B$_{2}$NAs (Amm2) by PBE+D3(BJ) => crystal density 3.613 g cm⁻³, average nearest-neighbour interatomic distance 1.582 Å, unit-cell parameter a 2.909 Å, cell parameter along the b axis 6.722 Å, cell parameter along the c axis 5.197 Å, average As-site bond length (3 nearest neighbors) 1.901 Å
MnVNb (Imma) by PBE => crystal density 7.711 g cm⁻³, average nearest-neighbour interatomic distance 2.588 Å, unit-cell parameter a 4.981 Å, cell parameter along the b axis 5.011 Å, cell parameter along the c axis 6.859 Å, average Nb-site bond length (16 nearest neighbors) 2.933 Å
Pt3Hg3ZnSn (Pmm2) by LDA => crystal density 16.13 g cm⁻³, average nearest-neighbour interatomic distance 2.726 Å, unit-cell parameter a 4.228 Å, cell parameter along the b axis 6.189 Å, cell parameter along the c axis 5.394 Å, average Hg-site bond length (12 nearest neighbors) 2.947 Å
Zn$_{4}$Cd$_{3}$SnO$_{8}$ (Cm) by PBEsol => crystal density 6.397 g cm⁻³, average nearest-neighbour interatomic distance 2.018 Å, unit-cell parameter a 12.23 Å, cell parameter along the b axis 6.747 Å, cell parameter along the c axis 5.323 Å, angle between the a and c axes of the conventional cell 91.77 deg
cubic FeBaO$_{3}$, AFM, alternating (110) planes by PBEsol => crystal density 6.669 g cm⁻³, average nearest-neighbour interatomic distance 2.119 Å [measured: FeBaO3 (perovskite type): density = 6.303 g/cm³ (X-ray cell volume)]
NbMoSe3Te (P3m1) by PBE+D3(BJ) => crystal density 7.123 g cm⁻³, average nearest-neighbour interatomic distance 2.595 Å, unit-cell parameter a 3.392 Å, cell parameter along the c axis 12.94 Å, average Nb-site bond length (6 nearest neighbors) 2.673 Å
Y4SiO8 (C2/m), at 1.5 GPa by r²SCAN => crystal density 4.832 g cm⁻³, average nearest-neighbour interatomic distance 2.021 Å, average Y-site bond length (first coordination sphere) 2.257 Å
Zn$_{2}$MgO$_{3}$ (P6$_{3}$mc) by PBEsol => crystal density 4.756 g cm⁻³, average nearest-neighbour interatomic distance 1.971 Å, unit-cell parameter a 3.252 Å, cell parameter along the c axis 15.48 Å, average Mg-site bond length (4 nearest neighbors) 1.969 Å
Al$_{3}$GaP$_{4}$ (Cc) by r²SCAN => crystal density 2.789 g cm⁻³, average nearest-neighbour interatomic distance 2.367 Å, unit-cell parameter a 13.39 Å, cell parameter along the b axis 7.732 Å, cell parameter along the c axis 6.697 Å, angle between the a and c axes of the conventional cell 109.5 deg
ZrEuC$_{4}$ (C2/m) by PBEsol => crystal density 6.310 g cm⁻³, average nearest-neighbour interatomic distance 1.673 Å, unit-cell parameter a 7.347 Å, cell parameter along the b axis 3.514 Å, cell parameter along the c axis 6.790 Å, angle between the a and c axes of the conventional cell 119.0 deg
elemental ruthenium by r²SCAN => crystal density 12.44 g cm⁻³, average nearest-neighbour interatomic distance 2.644 Å, unit-cell parameter a 2.700 Å, cell parameter along the c axis 4.272 Å, average Ru-site bond length (12 nearest neighbors) 2.672 Å [measured: density = 12.2 g/cm³ (hexagonal close packed), a = 2.7 Å (hex)]
boron antimonide (Pm$\bar{3}$m) by PBE => crystal density 6.716 g cm⁻³, average nearest-neighbour interatomic distance 2.772 Å, unit-cell parameter a 3.200 Å, average B-site bond length (14 nearest neighbors) 2.955 Å